Calculated properties

## rock-salt cadmium(II) sulfide (Fm-3m, cubic)
r2SCAN results
slope of Eg(T) at T = 300 K: 0.40 meV/K
energy gap shift due to zero-point motion: -30 meV
band-gap renormalisation ΔEg at T = 300 K: 77 meV
Eg(300 K) − Eg(0 K): 107 meV
mean optical dielectric constant: 7.80
expt.: CdS (P63mc): electronic permittivity 5.23

## Ga8As7P (F-43m)
r2SCAN results
slope of Eg(T) at T = 300 K: -0.41 meV/K
energy gap shift due to zero-point motion: -71 meV
band-gap renormalisation ΔEg at T = 300 K: -152 meV
Eg(300 K) − Eg(0 K): -81 meV
mean optical dielectric constant: 11.30
expt.: GaP0.125As0.875 (alloy): electronic permittivity 10.231 (single crystal, 87 K, infrared optical measurement)

## ordered Ga₀.₅Al₀.₅P (R3m, rhombohedral)
r2SCAN results
electron-phonon contribution to the band gap temperature coefficient at 300 K (fixed lattice): -0.34 meV/K
electron-phonon zero-point renormalization of the band gap (fixed lattice): -83 meV
constant-volume vibrational band-gap renormalisation at 300 K: -149 meV

## 2H-CuScO2 (P63/mmc)
r2SCAN results
slope of Eg(T) at T = 300 K: -0.42 meV/K
energy gap shift due to zero-point motion: -291 meV
band-gap renormalisation ΔEg at T = 300 K: -373 meV
Eg(300 K) − Eg(0 K): -82 meV
mean optical dielectric constant: 5.50

## ordered AlSb₀.₅As₀.₅ (P-4m2, tetragonal)
r2SCAN results
lattice dilation term of the bandgap temperature coefficient at 300 K: 0.00 meV/K
zero-point lattice expansion (ZPLE) contribution to the band gap ZPR: 0.00 meV
band gap shift at 300 K due to zero-point and thermal lattice expansion: -1 meV

## Ca3Al2O6 (I4/mmm)
r2SCAN results
slope of Eg(T) at T = 300 K: -0.68 meV/K
energy gap shift due to zero-point motion: -584 meV
band-gap renormalisation ΔEg at T = 300 K: -682 meV
Eg(300 K) − Eg(0 K): -98 meV
mean optical dielectric constant: 3.40

## rock-salt lead monoselenide (Fm-3m, cubic)
r2SCAN results
slope of Eg(T) at T = 300 K: 0.23 meV/K
energy gap shift due to zero-point motion: -7 meV
band-gap renormalisation ΔEg at T = 300 K: 59 meV
Eg(300 K) − Eg(0 K): 66 meV
mean optical dielectric constant: 17.60
expt.: electronic permittivity 24 (cubic)

## CdZn2O3 (Cc)
r2SCAN results
electron-phonon contribution to the band gap temperature coefficient at 300 K (fixed lattice): -0.24 meV/K
electron-phonon zero-point renormalization of the band gap (fixed lattice): -152 meV
constant-volume vibrational band-gap renormalisation at 300 K: -194 meV

## zircon-type bismuth orthovanadate
r2SCAN results
lattice dilation term of the bandgap temperature coefficient at 300 K: 0.10 meV/K
zero-point lattice expansion (ZPLE) contribution to the band gap ZPR: 23 meV
band gap shift at 300 K due to zero-point and thermal lattice expansion: 45 meV

## Ga₂TeS₂ (I4₁md, tetragonal)
r2SCAN results
slope of Eg(T) at T = 300 K: -0.82 meV/K
energy gap shift due to zero-point motion: -131 meV
band-gap renormalisation ΔEg at T = 300 K: -306 meV
Eg(300 K) − Eg(0 K): -175 meV
mean optical dielectric constant: 6.00

## Ca₂Ga₂SiO₆(OH)₂ (I-42m, tetragonal)
r2SCAN results
electron-phonon contribution to the band gap temperature coefficient at 300 K (fixed lattice): -1.46 meV/K
electron-phonon zero-point renormalization of the band gap (fixed lattice): -857 meV
constant-volume vibrational band-gap renormalisation at 300 K: -1097 meV

## CuAu-I ordered In₀.₅Ga₀.₅As (P-4m2, tetragonal)
r2SCAN results
slope of Eg(T) at T = 300 K: -0.30 meV/K
energy gap shift due to zero-point motion: -47 meV
band-gap renormalisation ΔEg at T = 300 K: -108 meV
Eg(300 K) − Eg(0 K): -61 meV
mean optical dielectric constant: 12.60